Calculated properties

crystal & space group & system & functional & remark & result \\
\hline
KYHfTiO6 & F-43m & at 4 GPa & PBE0 & - & calculated direct band gap 4.569 eV \\
HFeOSe & Pm, monoclinic & -1% biaxial strain in the (010) plane & PET-OMat-S (machine-learned potential) & doubtful: it relaxed to a cell whose proportions differ from the given one's by over 8% & atomic volume 15 Å³/atom \\
ordered BaS0.25Se0.75 & Cmmm, orthorhombic & - & HSE06 hybrid DFT & - & calculated direct band gap 2.896 eV; orientationally averaged effective hole mass (harmonic average) 0.514 m_0 \\
ordered AlTe0.5Se0.5 & P6_3mc, hexagonal & - & mTASK & - & orientationally averaged effective hole mass (harmonic average) 0.715 m_0 \\
Pt2Al & Pnma, orthorhombic & - & r2SCAN meta-GGA & - & a 5.414 Å; unit cell dimension b 4.076 Å; c-axis length 7.941 Å; crystal density 15.81 g/cm³; mean nearest-neighbour (NN) spacing 2.549 Å; minimum first-shell distance around Al 2.543 Å \\
Mg5BeNiSe8 & Immm, orthorhombic & - & r2SCAN+rVV10 & - & atomic volume 20 Å³/atom \\
ScLiIn2 & P4/mmm & - & optPBE-vdW & - & DOS within ~0.2 eV of EF 0.435 states/eV per atom; ⟨vF⟩ 5.925 10⁵ m/s \\
UMn2Ge2 & I4/mmm, tetragonal & +3.6% biaxial strain in the (001) plane, other dimensions held & HSE06 hybrid DFT & - & DOS within ~0.2 eV of EF 0.298 states/eV per atom; spin polarization around the Fermi energy -10.36 %; largest local magnetic moment (spin contribution) 4.181 μB \\
LiCdCl3 & Cmc2_1, orthorhombic & on the lattice of LiZnCl3 & r2SCAN+D3(BJ) & - & electron effective mass m* 0.49 m_0 \\
CaGe2O5 & P-1 & - & r2SCAN meta-GGA & - & electron effective mass m* 0.35 m_0 \\
HfZr3STe7 & P3m1, trigonal & at 1.5 GPa & r2SCAN+D3(BJ) & - & (V − V0)/V0 -4.798 % \\
MnCu5Sb & P4/mmm, tetragonal & - & OFR2 & - & magnetic moment 0.6 μ_B/atom \\